{"formula": "alpha-cristobalite SiO2 (101) surface carrying 4.9 × 10¹⁴ single silanols/cm²", "case": "band of the Si-O stretch of OH bonded to Hf and Si (mixed with the motion of the slab's own bonds; one mode per cell) at the reacting site before the step O-HfCl3* + H2O → O-HfCl2(OH)* + HCl (earlier: HfCl4 binds at O-H and loses Cl as HCl), 1.6 nm² per periodic cell", "xc": "r²SCAN+rVV10", "remark": "less sure, as it couples to atoms that were held", "share of the named motion in the band [%]": 65}
{"formula": "Si(111), with one H on each top Si atom", "case": "band of the skeletal bend at Mo bonded to Cl, two O and Si (mixed with the motion of the slab's own bonds; Mo-Cl stretch of Cl bonded to Mo; one mode per cell) at the reacting site after the step Si-H* + MoO2Cl2 → Si-MoO2Cl* + HCl, 1.2 nm² cell", "xc": "r²SCAN+rVV10", "remark": "the product may have lower forms; less sure, as it couples to atoms that were held", "share of the named motion in the band [%]": 57}